Computed values

- monoclinic Mn₄Co₄SiP₃ [Pm]: DFT-r2SCAN average volume per atom 11.5 Å³ per atom
- hexagonal Zr₆MnBi₂ [P6̄2m]: DFT-r2SCAN ΔHf -0.34 eV per atom
- cubic CdIr₂Se₄ [Fd3̄m], spin-restricted: DFT-r2SCAN bulk modulus K 99 GPa
- rhombohedral Cs₂Tl₅Br₇ [R3̄m]: DFT-HSE06 calculated band gap Eg 3.64 eV
- double perovskite La₂MgGeO₆: DFT-PBE mass density 6.47 g/cm³, energy relative to competing phases 16 meV per atom, E_coh 6.06 eV per atom
- cubic TlSb [Pm3̄m]: r2SCAN+rVV10 magnetic moment 0.00 μB/atom
- tetragonal Li₂BaGeS₄ [I4̄2m]: r2SCANh ΔHf -1.48 eV per atom
- orthorhombic AgSH [Aem2]: DFT-r2SCAN magnetic moment 0.00 μB/atom
- monoclinic RbCdI₃·H₂O [Cc]: r2SCAN+rVV10 average volume per atom 29.4 Å³ per atom
- Ti5Ni7Rh2In5 [C2], no spin: DFT-r2SCAN mass density 8.39 g/cm³, E_coh 4.58 eV per atom, D(EF) 0.74 per eV per atom
- triclinic PbTa(BF₄)F₆ [P1]: r2SCAN+rVV10 magnetic moment 0.00 μB/atom
- hexagonal Zr₆Sb₂As [P6̄2m]: DFT-r2SCAN average volume per atom 21.8 Å³ per atom
- NaLi3(SO4)2 [P1]: DFT-HSE06 calculated lowest direct bandgap 7.32 eV, mass density 2.17 g/cm³
- orthorhombic Cr₃VS₆ [Imm2]: DFT-r2SCAN ΔHf -1.03 eV per atom
- monoclinic CsGeBr₂F [Cm]: DFT-r2SCAN ΔHf -1.68 eV per atom
- trigonal La₉Co [P3̄m1]: DFT-r2SCAN average volume per atom 36.5 Å³ per atom
- monoclinic NaFeZr₂F₁₁ [C2/m]: DFT-PBE calculated band gap Eg 0.42 eV
- tetragonal EuPd₂AuP [P4/nmm]: DFT-r2SCAN maximum atomic magnetic moment μ_max 6.77 μ_B, spontaneous magnetization 0.85 T, spin polarization ratio at the Fermi energy (absolute value) 44 %, energetic preference for ferromagnetism over the lowest-lying alternative ordering 5 meV per magnetic atom
- perovskite RbVF₃, double counting: following, kelvin: 600: PBEsol+DMFT at 600 K, paramagnetic DMFT bandgap Eg in the PM phase 4.9 eV, largest long-lived local moment of the paramagnet along a single axis from dynamical mean-field theory 3.0 μ_B, highest DMFT-calculated instantaneous local moment along the quantization axis 3.01 μ_B
- tetragonal Ta₂ReIr₅B [P4/nmm]: DFT-r2SCAN ΔHf -0.57 eV per atom
- monoclinic La₂Fe₂P₂N [C2/m]: DFT-r2SCAN magnetic moment 0.00 μB/atom
- Li3AlS3 [P1]: r2SCAN+rVV10 ΔHf -1.46 eV per atom
- orthorhombic LiBe₂H₅ [C222₁]: DFT-PBE calculated lowest direct bandgap 5.67 eV
- LaRuCdH6 [F-43m]: DFT-r2SCAN (remark: the magnetic order is undecided) maximum atomic magnetic moment μ_max 0.12 μ_B, spontaneous magnetization 0.08 T, spin polarization ratio at the Fermi energy (absolute value) 26 %, energetic preference for ferromagnetism over the lowest-lying alternative ordering 1 meV per magnetic atom